{"formula": "gas-phase dissociative ionization e⁻ + GeCl2(OtBu) → GeCl2⁺ + OtBu + 2 e⁻", "xc": "PBE0-D3(BJ)//ωB97X-D3(BJ)", "remark": "not checked against measurements", "thermochemical threshold Eth(0 K) [eV]": 11.76}
{"formula": "cubic Mo3Al", "sg": "Pm-3n", "case": "point defect W_Al", "xc": "r2SCAN meta-GGA", "defect relaxation volume (216-site supercell) [Å^3]": 4.2, "separation between the defect atom and its nearest Mo neighbour [Å]": 2.78, "Bader charge on the W point-defect atom [e]": -0.22}
{"formula": "gas-phase reaction SiH3I → SiH2I + H", "xc": "a collision-limit estimate on r2SCAN-D4//PBE0-D3(BJ)", "remark": "not checked against measurements", "upper-limit estimate of log10(k∞ / s⁻¹) at T = 200 °C": -22.0, "upper-limit estimate of log10(k∞ / s⁻¹) at T = 300 °C": -15.2, "upper-limit estimate of log10(k∞ / s⁻¹) at T = 400 °C": -10.3}
{"formula": "reaction Ir(acac)3(g) + 9 (CH3)2NNH2(g) → Ir(s) + 9 CH3NCH2(g) + 9 HCN(g) + 6 CO(g) + 39/2 H2(g)", "case": "acac: acetylacetonate", "xc": "optB88-vdW//rev-vdW-DF2", "remark": "this method missed its lab check, putting depositions too far uphill", "electronic reaction energy ΔEr [eV]": 24.02, "reaction free energy at 200 °C with each gas at 1 bar [eV]": -5.04, "reaction free energy at 300 °C with each gas at 1 bar [eV]": -9.89, "reaction free energy at 400 °C with each gas at 1 bar [eV]": -14.78}
{"formula": "amorphous indium gallium zinc oxide with an atomic ratio of In:Ga:Zn = 5:1:6", "case": "Zn atom (bonded to 4 O; 3.64 Å from the defect) at interstitial H (charge +1; as a hydroxyl; nearest metals Zn at 2.6 Å, Zn at 2.6 Å, In at 2.6 Å, Zn at 2.8 Å and Zn at 2.8 Å)", "xc": "r2SCAN meta-GGA", "remark": "such values missed their lab check; a learned potential made the glass; includes a lasting rearrangement of the glass", "⁶⁷Zn quadrupolar coupling constant C_Q [MHz]": 20.6, "electric field gradient asymmetry parameter": 0.25}
{"formula": "gaseous WH4", "case": "name: tungsten tetrahydride", "xc": "CCSD(T)//ωB97X-D3(BJ)", "remark": "not checked against measurements", "vertical ionization energy [eV]": 8.89, "adiabatic ionization energy (AIE) [eV]": 8.90, "VEA [eV]": 0.59, "AEA [eV]": 1.02, "vertical electron detachment energy of the anion [eV]": 1.41}
{"formula": "adlayer of iPr-dad on Ni(111)", "case": "1.32 nm² cell, iPr-dad: 1,4-diisopropyl-1,4-diazabutadiene", "xc": "RPBE//rev-vdW-DF2", "remark": "not checked against measurements; a forced packing, past saturation", "adsorption energy per adsorbate averaged over the adlayer, 3.0 per square nanometre, negative if bound [eV]": 2.14}
{"formula": "amorphous-like RuO2 layer on Ru(0001) with 3.8 surface OH per nm² (modelling Ru's native oxide)", "case": "reaction O-H* + SiMe3(NMe2) → O-SiMe3* + HNMe2 (SiMe3(NMe2) = (dimethylamino)trimethylsilane), cell footprint 1.57 nm², gas pressure set to 10 Pa", "xc": "transition-state theory on rev-vdW-DF2//r2SCAN+rVV10", "remark": "this method missed its lab check on sticking probabilities; a structure isn't fully relaxed; its electronic state is in doubt; one patch of a glass that a learned potential made; other bonds change too; with estimated vibrations", "log10 of the reverse rate constant in s⁻¹ at 250 °C": -1.9, "decadic logarithm of the reaction probability per incident molecule at 250 °C": -2.4}
{"formula": "one bismuth atom on an unsupported 1H-phase WSe2 monolayer with one selenium vacancy on the upper side", "case": "in its adsorbed configuration, reached from the upper face", "xc": "r2SCAN+rVV10", "QB(Bi) [e]": 0.17, "m_Hirshfeld(Bi) [Bohr magnetons]": 0.20, "total spin moment of the cell [Bohr magnetons]": 1, "distance of closest approach between Bi and W atoms [Å]": 2.86}
{"formula": "bare Ru(0001)", "case": "reaction Ru(EtCp)(dmpd) → C14H19Ru* + H* (by C-H scission; Ru(EtCp)(dmpd) = (2,4-dimethylpentadienyl)(ethylcyclopentadienyl)ruthenium) at a full inhibitor layer of acetylacetone (enol) (bound by Hacac → C5H7O2* + ½ H2; 2.5 per nm²), less one molecule per cell,, 1.57 nm² cell, gas at 10 Pa", "xc": "transition-state theory on r2SCAN+rVV10", "remark": "not checked against measurements; assumes that the H is carried off; with estimated vibrations", "log10 of the net turnover frequency in s⁻¹ at 150 °C, neglecting competing reactions": 4.2, "log10 of the net turnover frequency in s⁻¹ at 250 °C, neglecting competing reactions": 4.1, "log10 of the net turnover frequency in s⁻¹ at 350 °C, neglecting competing reactions": 3.8}
{"formula": "parallel bilayer of SnS2 on H-MoTe2 midway between AbA BcA and AbA CaB stacking", "case": "site order bottom to top, uppercase = anion, coherently strained layers", "xc": "HSE06-D3(BJ) on r2SCAN+rVV10 geometries", "remark": "not checked against measurements; sensitive to the layer spacing, which this method didn't relax", "E_rel (reference: AbA BcA stacking) [meV per unit cell]": 45.76}
{"formula": "Y-doped antipolar orthorhombic Pbca ZrO2 with 6.25% Y on the cation sites and 1.56% charge-compensating O vacancies on the O sites", "case": "coherent with the (111) plane of the polar phase at -3% biaxial strain, in its own most stable orientation, one SQS supercell (Zr30Y2O63)", "xc": "DFT-LDA", "remark": "not checked against measurements", "min(apc, bpc, cpc) [Å]": 4.953, "intermediate edge length of the pseudocubic cell [Å]": 5.007, "longest pseudocubic lattice parameter [Å]": 5.160}
{"formula": "C on O's site in a stack of amorphous HfO2 between TiN(001) electrodes with 5.2 more O per nm²", "case": "outermost electrode layer at interface 1, site coordinated by 1 Hf + 1 Ti, 8.6×10¹³ cm⁻²", "xc": "LAK", "remark": "one site in one model; the defect moves or rebonds away from this site; includes a wider rearrangement of the stack; not checked against measurements", "defect formation energy (DFE) at the electrode's EF, w.r.t. C(graphite) and molecular O2 [eV]": 6.12}
{"formula": "beta-Si3N4", "sg": "P63/m", "case": "Sc on Si's site", "xc": "DD-RSH-CAM", "dNN(Sc–N) at q = -3 [Å]": 1.99, "Sc displacement from the ideal lattice site, charge state -3 [Å]": 0.30}
{"formula": "amorphous HfO2 surface with an OH density of 6.7 nm⁻²", "case": "reaction O-H* + Ru(tmm)(CO)3 → O-Ru(CO)3(tmm·H)* (Ru(tmm)(CO)3 = tricarbonyl(trimethylenemethane)ruthenium) at a full inhibitor layer of bis(dimethylamino)dimethylsilane (bound by SiMe2(NMe2)2 + H* → SiC4H12N* + C2H7N; 1.7 per nm²), less one molecule per cell,, cell footprint 1.19 nm², gas pressure set to 10 Pa", "xc": "transition-state theory on HSE06-D3(BJ)//r2SCAN+rVV10", "remark": "not checked against measurements; one patch of a glass that a learned potential made; the product can fall back, so it assumes a further step that takes 1 s; with estimated vibrations", "log10 of the net turnover frequency in s⁻¹ at 150 °C, neglecting competing reactions": -9.8, "log10 of the net turnover frequency in s⁻¹ at 250 °C, neglecting competing reactions": -10.6, "log10 of the net turnover frequency in s⁻¹ at 350 °C, neglecting competing reactions": -11.2}
{"formula": "zircon-type HfSiO4", "case": "point defect N_O, charge 0, spin 1/2, about Cs symmetry, nucleus: Hf with 7 O at 2.10 to 2.29 Å and 1 N at 2.16 Å, 2.16 Å from the atom with the most spin", "xc": "PBEsol on HSE06 geometries", "atomic spin population (Voronoi partitioning) [electrons]": -0.002}
{"formula": "cubic W", "sg": "Im-3m", "case": "Si solute substituting for W at the 71° mixed dislocation with Burgers vector 1/2⟨111⟩, b = 1/2⟨111⟩, line direction ⟨111⟩, slip plane (110), defect spacing of 8.2 Å along the line", "xc": "DFT (PBEsol)", "remark": "the same calculation in r2SCAN missed its lab check", "defect–dislocation binding energy, positive for attraction [eV]": 1.38}
{"formula": "α-Al2O3", "case": "point defect Mo_Al, neutral defect with 3 unpaired electrons", "xc": "r2SCAN meta-GGA", "nearest-neighbor Mo–O distance (3 O atoms) [Å]": 2.03, "Mo–O stretching force constant for the 3 nearest O neighbors [eV/Å²]": 12.8, "Mo–O distance (4th to 6th nearest O atoms) [Å]": 2.09, "Mo–O stretching force constant for the 4th to 6th nearest O atoms [eV/Å²]": 9.1}
{"formula": "thermal ALD of Rh on the Rh(111) surface from alternating pulses of [RhCl(CO)2]2 and (CH3)3CNH2", "case": "doses: 10 Pa for 2 s then 100 Pa for 10 s, with 5 s purges", "xc": "a mean-field microkinetic model on r2SCAN+rVV10//rev-vdW-DF2 (worse than guessing on published processes)", "remark": "this model missed its lab check; the model has no sink for the precursor's carbon, so any that stays limits growth; the slab's lower magnetic state isn't used; no growth of Rh; that may be false, as this functional puts deposition too far uphill", "net number of Rh atoms deposited per unit area per cycle at 200 °C [atoms/nm²]": 0.00}
{"formula": "2H-WSe2 (P63/mmc) with P on 6.25% of the Se sites (2.0×10²¹ cm⁻³)", "case": "bulk layered crystal, periodic array of neutral dopants, at the undoped r2SCAN+rVV10 lattice, no spin-orbit coupling", "xc": "r2SCAN on r2SCAN+rVV10 geometries", "remark": "the same calculation in HSE06 missed its lab check; the sampled k-points may miss some valleys", "hole optical effective mass (undoped host, same hole concentration, jellium background) [mₑ]": 0.911, "bare plasma frequency ωp of the pristine host at equal hole density in a uniform neutralising background [eV]": 1.75}
{"formula": "TaP", "sg": "I41md", "case": "free-standing 1.09 nm thick (112) film, 10 atomic layers, unlike faces with the top one Ta-terminated", "xc": "PBEsol on rescaled r2SCAN geometries", "remark": "functionals differ widely on its moments", "N(EF) [states/(eV atom)]": 0.507}
{"formula": "bixbyite In2O3", "sg": "Ia-3", "case": "Na on In's site, charge -1, spin 1/2, on the In site with 6 O at a mean 2.18 Å, about C1 symmetry", "xc": "HSE06 hybrid DFT", "remark": "this charge is never the stable one", "total net spin on indium atoms [electrons]": -0.03, "total net spin on sodium atoms [electrons]": 0.00, "total net spin on oxygen atoms [electrons]": 1.02}
{"formula": "Cr + Ni system (two neutral atoms in free space)", "case": "collision: head-on, energy: CM frame, electronic state: lowest found", "xc": "scalar-relativistic LDA", "remark": "not checked against measurements", "distance of closest approach at 1 eV [Å]": 1.507, "distance of closest approach at 3 eV [Å]": 1.437, "distance of closest approach at 10 eV [Å]": 1.299, "distance of closest approach at 30 eV [Å]": 1.125, "distance of closest approach at 100 eV [Å]": 0.909, "distance of closest approach at 300 eV [Å]": 0.705}
{"formula": "polar orthorhombic (Pca21) HfO2 with Lu on 6.25% of the cation sites and Ta on 6.25% of the cation sites", "case": "stress-free, one quasi-random Hf28Lu2Ta2O64 cell", "xc": "r2SCAN+rVV10", "remark": "not checked against measurements", "ε∞ (mean)": 4.77}